First-principles data

HSE06 predicts that MgLiCuSnS4 in I-4, no. 82 ((001) in-plane biaxial strain of +1%) has a computed VBM–CBM gap of 2.26 eV.